First-principles data

Ge_3≡Ge• plus F near the Ge(001) interface with nitrided GeO2 (0.9 Å into the Ge from interface 2) was studied in HISS (remark: one site in one model; one charge is only metastable; a lower structure may be missing; the same calculation in HSE06 missed its lab check), where its 0/-2 trap level above the germanium valence band edge equals 2.02 eV.
H interstitial near the Al2O3–Ge(001) interface (6.8 Å into the Ge from interface 2, the lower (001) face of Ge against Al2O3, bonded to 2 Ge at charge +1, bonded to 1 Ge at charge -1) was studied in HISS (remark: one site in one model; a metastable level in HSE06; not converged with the cell's size; the same calculation in HSE06 missed its lab check), where its +1/0 trap level above the germanium valence band edge equals 0.63 eV and its 0/-1 trap level above the germanium valence band edge equals 0.54 eV.